Calculated properties

Within r2SCAN+rVV10, YInSe₂ in R3̄m is found to have an enthalpy of formation of -1.50 eV per atom.

Rh5Ga2As in Pbam was studied in DFT-r2SCAN, where its enthalpy of formation equals -0.55 eV per atom.

chalcopyrite silver gallium selenide was studied in DFT-r2SCAN, where its enthalpy of formation equals -0.54 eV per atom. In experiments on it, the formation enthalpy is -239.4 kJ/mol (298 K, EMF).

BaAg₂Sn₂ in I4/mmm was studied in DFT-r2SCAN, where its enthalpy of formation equals -0.43 eV per atom.

ScInSe₂ in R3̄m was studied in r2SCAN+rVV10, where its enthalpy of formation equals -1.36 eV per atom.

Within r2SCAN+rVV10, Ba₂BiI in R3̄m is found to have an enthalpy of formation of -1.58 eV per atom.

vacancy-ordered double perovskite Rb₂HfBr₆ was studied in r2SCAN+rVV10, where its enthalpy of formation equals -1.86 eV per atom.

cesium zirconium chloride in Fm3̄m was studied in r2SCAN+rVV10, where its enthalpy of formation equals -2.40 eV per atom. In the lab, it shows a formation enthalpy of -1992 kJ/mol (298 K).